formula & space group & method & remark & result \\
\hline
C₁₂H₁₉NNiSi & P1̄, triclinic & r²SCAN+rVV10 & - & m_e* (DOS) 8.6 m_0; effective density of states for electrons at T = 300 K 6.3e+20 cm⁻³; energy separation between the two lowest conduction bands 0.21 eV; valence-band hole effective mass 7.8 m_0; m*_DOS,h 6.7 m_0; N_V (300 K) 4.3e+20 cm⁻³ \\
CuGaMgRu & Pmmm, orthorhombic & DFT (r2SCAN) & metallic, and in good metals electrons carry most of the heat & K/G 1.89; P-wave velocity V_P 5.60 km s⁻¹; transverse elastic wave velocity v_t 3.12 km s⁻¹; average sound velocity 3.48 km s⁻¹; characteristic Debye temperature Θ 432 K; minimal lattice thermal conductivity (k_min) 1.1 W/(m K) \\
C₁₂H₁₁NO₇ & P1̄, triclinic & r²SCAN+rVV10 & - & 2p orbital population per C atom (occupied states) 2.6; C 2p-band center vs. VBM (occupied states) -4.52 eV; 1s orbital population per H atom (occupied states) 0.7; H 1s-band center vs. VBM (occupied states) -4.90 eV; 2p orbital population per O atom (occupied states) 4.4; O 2p-band center vs. VBM (occupied states) -3.23 eV \\
La6CuAu & I4/mmm & DFT (r2SCAN) & - & 5d orbital population per La atom (occupied states) 2.3; normalized first moment of the occupied La 5d projected density of states about E_F -1.12 eV; 4f orbital population per La atom (occupied states) 0.1; normalized first moment of the occupied La 4f projected density of states about E_F -0.87 eV; 3d orbital population per Cu atom (occupied states) 9.7; normalized first moment of the occupied Cu 3d projected density of states about E_F -2.87 eV \\
CoFeGe₄ & I4/mcm, tetragonal & DFT (r2SCAN) & - & V/N 14 Å³ per atom \\
Li2GeAt4 & C2/m & r²SCAN+rVV10 & - & hole mass 11° off the a-axis 0.50 m_0; hole effective mass along the b axis 0.90 m_0; hole mass 11° off the ab-plane normal 1.8 m_0 \\
Bi₃In₅S₁₂ & C2/m, monoclinic & DFT (r2SCAN) & - & K/G 1.99; P-wave velocity V_P 3.69 km s⁻¹; transverse elastic wave velocity v_t 2.02 km s⁻¹; average sound velocity 2.26 km s⁻¹; characteristic Debye temperature Θ 234 K; minimal lattice thermal conductivity (k_min) 0.52 W/(m K) \\
Cl₄CsIn & I4₁/a, tetragonal & r²SCAN+rVV10 shifted to the HSE06 gap & - & long-wavelength index of refraction 1.65; ion-clamped dielectric constant 2.71; refractive index at 589 nm 1.67; birefringence Δn at long wavelengths 0.004; optical birefringence at 589 nm 0.004; Abbe's number 40 \\
bismuth orthoarsenate (BiAsO₄) & I4₁/a, tetragonal & GW (G₀W₀@r²SCAN) & - & calculated lowest direct bandgap 5.02 eV; renormalisation factor Z at the valence-band maximum 0.78; CBM quasiparticle weight Z 0.82; calculated E_gap with SO coupling 4.38 eV; calculated direct band gap with SOC 4.50 eV \\
Cl₅CuMnTl & C2/c, monoclinic & r²SCAN+U+rVV10 & - & 6s orbital population per Tl atom (occupied states) 2.0; Tl 6s-band center vs. VBM (occupied states) -3.17 eV; 6p orbital population per Tl atom (occupied states) 0.8; 3d orbital population per Cu atom (occupied states) 9.4; Cu 3d-band center vs. VBM (occupied states) -2.29 eV; 3d orbital population per Mn atom (occupied states) 5.2 \\
HfSi & Cmcm & DFT (r2SCAN) & - & EFG V_zz (Hf) -4.79 ×10²¹ V/m²; EFG asymmetry parameter η at the Hf site 0.35; Hf NQCC (absolute value) 390 MHz; Hf NQR frequency ν_NQR (highest line) 82.5 MHz; EFG V_zz (Si) -1.63 ×10²¹ V/m²; EFG asymmetry parameter η at the Si site 0.21 \\
Mn₃Pr₂S₁₂Sb₄ & P1̄, triclinic & DFT (r2SCAN) & - & single-crystal elastic constant C44 28.1 GPa; single-crystal elastic constant C55 24.7 GPa; single-crystal elastic constant C66 26.4 GPa; single-crystal elastic constant C14 0.5 GPa; single-crystal elastic constant C15 -13.3 GPa; single-crystal elastic constant C16 -1.4 GPa \\
AsPb₂Pd₃ & Cmc2₁, orthorhombic & DFT (r2SCAN) & - & unscreened free-electron (Drude) plasma energy 3.57 eV; lowest principal unscreened plasma frequency 3.36 eV; energy of the lowest plasmon mode 11.56 eV; quasi-static Q_LSPR (−ε_1/ε_2) at 633 nm 0.33; solar absorptance α_s (opaque) 36 %; visible light transmission (VLT) through a 10 nm film 23 % \\
BC₄CsN₄ & I4₁/a, tetragonal & r²SCAN shifted to the HSE06 gap & - & refractive index at 589 nm (E ⊥ c) 1.56; refractive index n_c at 589 nm 1.54 \\
B₂Co₅MnTi₂ & P4/mbm, tetragonal & DFT (r2SCAN) & metallic, and in good metals electrons carry most of the heat & K/G 1.54; P-wave velocity V_P 7.30 km s⁻¹; transverse elastic wave velocity v_t 4.31 km s⁻¹; average sound velocity 4.77 km s⁻¹; characteristic Debye temperature Θ 649 K; minimal lattice thermal conductivity (k_min) 1.8 W/(m K) \\
C₃H₉AsN₆O₄ & P1̄, triclinic & r²SCAN+rVV10 & - & average C Bader charge 1.75 e; average H Bader charge 0.54 e; average As Bader charge 2.82 e; average O Bader charge -1.24 e; average N Bader charge -1.32 e \\
bis(methylammonium) hexafluorosilicate (C₂H₁₂F₆N₂Si) & C2/c, monoclinic & hybrid DFT (HSE06) & - & calculated lowest direct bandgap 9.22 eV; calculated E_gap with SO coupling 9.14 eV \\
Ni₄Sn₂Y₃ & C2/m, monoclinic & DFT (r2SCAN) & - & CIELAB lightness L* 77; colour parameter a* 1; CIELAB b* 7; chroma in the CIE L*a*b* colour space 7 \\
BaO₄SnSr & Cmcm, orthorhombic & hybrid DFT (HSE06) & - & calculated band gap 4.4 eV \\
CuHfNiPt & I4̄m2, tetragonal & DFT (r2SCAN) & metallic, and in good metals electrons carry most of the heat & K/G 2.70; P-wave velocity V_P 4.54 km s⁻¹; transverse elastic wave velocity v_t 2.26 km s⁻¹; average sound velocity 2.54 km s⁻¹; characteristic Debye temperature Θ 311 K; minimal lattice thermal conductivity (k_min) 0.86 W/(m K) \\
D022 GeMn₃ & - & DFT (r2SCAN) & - & reflectance dip wavelength 410 nm; reflectance at the local minimum of the reflection spectrum 47 % \\
RbTlAl2Cl8 & R-3 & hybrid DFT (HSE06) & - & calculated lowest direct bandgap 5.96 eV; calculated E_gap with SO coupling 5.56 eV; calculated direct band gap with SOC 5.59 eV \\
VMo2Cr & P4/mmm & DFT (r2SCAN) & - & intensity reflection coefficient at 450 nm 58 %; intensity reflection coefficient at 550 nm 63 %; intensity reflection coefficient at 633 nm 63 %; intensity reflection coefficient at 650 nm 62 % \\
HfPd4Al5 & P4/mmm & DFT (r2SCAN) & - & Drude plasma frequency 5.51 eV; Fermi velocity v_F (rms) 7.09 ×10⁵ m/s; product of electrical resistivity ρ and carrier mean free path λ 12.1 ×10⁻¹⁶ Ω m²; ħω_p,min 4.95 eV; ω_p,max 5.77 eV; ρλ product along the best axis 10.9 ×10⁻¹⁶ Ω m² \\
BaLi₃MnN₃ & R3̄, rhombohedral & DFT (r2SCAN) & - & effective mass of holes in the a–b plane 4.6 m_0 \\
Co₂FeMn₃O₂₄P₆ & P1, triclinic & r²SCAN+U & - & hole effective mass m_h* at 12° from the b* axis 1.6 m_0; hole mass 16° off [111̄] 6.1 m_0; hole mass 16° off [101] 17 m_0 \\
C10H12Cl2CuO6 & C2/c & hybrid DFT (HSE06) & - & calculated lowest direct bandgap 2.08 eV \\
Mn₂Pd₃Sn & C2/m, monoclinic & DFT (r2SCAN) & metallic, and in good metals electrons carry most of the heat & K/G 3.12; P-wave velocity V_P 4.54 km s⁻¹; transverse elastic wave velocity v_t 2.15 km s⁻¹; average sound velocity 2.42 km s⁻¹; characteristic Debye temperature Θ 287 K; minimal lattice thermal conductivity (k_min) 0.78 W/(m K) \\
AsCd₂Sb₃Sn₂ & C2, monoclinic & r²SCAN+rVV10 & - & single-crystal elastic constant C11 75.0 GPa; single-crystal elastic constant C12 38.4 GPa; single-crystal elastic constant C13 28.7 GPa; single-crystal elastic constant C22 66.5 GPa; single-crystal elastic constant C23 38.8 GPa; single-crystal elastic constant C33 75.0 GPa \\
NbVB3 & Cmcm & DFT (r2SCAN) & - & ρλ figure of merit along the worst transport axis 13.5 ×10⁻¹⁶ Ω m² \\
Rb2Na4Be2O5 & P42/mnm & DFT (r2SCAN) & - & Be NQCC (absolute value) 1.58 MHz; Be NQR frequency ν_NQR (highest line) 0.802 MHz \\
BiFe₆Sc₁₂ & Im3̄, cubic & DFT (r2SCAN) & - & average Sc Bader charge 1.19 e; average Fe Bader charge -1.95 e; average Bi Bader charge -2.13 e \\